First-principles data

fluorinated (-111) surface of monoclinic HfO2 with 18.3 F atoms per nm², reaction Hf(Me2amd)2* + 2 F* → Hf vacancy + HfF2(Me2amd)2(g) (Me2amd = N,N'-dimethylacetamidinate) at a top Hf atom (originally bonded to 6 F; already out on the surface, 6.3 Å from its lattice site), restructured surface, 1.31 nm² supercell; ωB97M-V//r²SCAN+rVV10 (remark: not checked against measurements; includes a rearrangement of the surface; the surface has many rebuilt forms, and lower ones may exist; the surface is metastable, as it has a lower form); desorption energy of the etch product 4.03 eV
(01-12) face of α-AlF3 after addition of one AlF3 formula unit, reaction Al(OH)* + 2 F* → AlF2(OH)(g) at the added Al atom (originally bonded to 5 F), simulation cell with a 1.92 nm² cross-section parallel to the surface; ωB97M-V//r²SCAN+rVV10 (remark: not checked against measurements); desorption energy of the etch product 3.71 eV
fluorinated α-Al2O3(0001), with 15.3 F per nm², reaction Al(NH2)2* + F* → Al vacancy + AlF(NH2)2(g) at a top Al atom (originally bonded to 3 O and 3 F), 1.37 nm² cell; RPBE//r²SCAN+rVV10 (remark: not checked against measurements; a state may be metastable); desorption energy of the etch product 2.30 eV